Q: What does r2SCAN+rVV10 give for the ZnF<sub>2</sub> (110)/In (101) interface?
A: The equilibrium interface separation d<sub>eq</sub> is 2.20 Å.

Task: estimate the r2SCAN+rVV10 result for CuAu(101) on ZrSi2(111) (C49 structure).
Answer: equilibrium interface separation d<sub>eq</sub> 1.56 Å

Task: estimate the r2SCAN+rVV10 result for TiN(001) on BP(110) (zinc blende structure).
Answer: equilibrium interface separation d<sub>eq</sub> 2.38 Å

Q: What does r2SCAN+rVV10 give for Mo(110) on HfO2(111) (baddeleyite structure)?
A: The equilibrium interface separation d<sub>eq</sub> is 1.49 Å.

Q: What does r2SCAN+rVV10 give for the Mo<sub>2</sub>N (100)/V (110) interface?
A: The equilibrium interface separation d<sub>eq</sub> is 1.35 Å.

Task: estimate the r2SCAN+rVV10 result for the MgO (001)/Re (0001) interface.
Answer: equilibrium interface separation d<sub>eq</sub> 2.66 Å

Q: What does r2SCAN+rVV10 give for the Sr<sub>2</sub>TiO<sub>4</sub> (001)/Co (0001) interface?
A: The equilibrium interface separation d<sub>eq</sub> is 2.46 Å.

Q: What does r2SCAN+rVV10 give for the MoSi<sub>2</sub> (001)/Li (110) interface?
A: The equilibrium interface separation d<sub>eq</sub> is 1.74 Å.

Task: estimate the r2SCAN+rVV10 result for the LaScO<sub>3</sub> (100)/Ag (111) interface.
Answer: equilibrium interface separation d<sub>eq</sub> 2.23 Å

Q: What does r2SCAN+rVV10 give for CuZn(110) on YF3(010) (β-YF3 structure)?
A: The equilibrium interface separation d<sub>eq</sub> is 2.57 Å.

Q: What does r2SCAN+rVV10 give for Mo(110) on SrF2(111) (fluorite structure)?
A: The equilibrium interface separation d<sub>eq</sub> is 2.16 Å.

Task: estimate the r2SCAN+rVV10 result for the ZnO (10−10)/RuAl (110) interface.
Answer: equilibrium interface separation d<sub>eq</sub> 1.93 Å

Q: What does r2SCAN+rVV10 give for the polar orthorhombic hafnia-structured HfO<sub>2</sub> (210)/Sn (100) interface?
A: The equilibrium interface separation d<sub>eq</sub> is 2.20 Å.

Q: What does r2SCAN+rVV10 give for the GaN (10−10)/Ir (001) interface?
A: The equilibrium interface separation d<sub>eq</sub> is 1.84 Å.

Q: What does r2SCAN+rVV10 give for the HfSi<sub>2</sub> (101)/Rh (001) interface?
A: The equilibrium interface separation d<sub>eq</sub> is 1.37 Å.

Q: What does r2SCAN+rVV10 give for the Nb<sub>2</sub>O<sub>5</sub> (110)/Pb (111) interface?
A: The equilibrium interface separation d<sub>eq</sub> is 2.24 Å.